r²SCAN+U gives hafnium molybdate (space group P-31c) a formation energy per atom of -2.45 eV atom⁻¹.

r²SCAN predicts that Ca3P2Pd (space group Pnma) has a formation energy per atom of -1.20 eV atom⁻¹.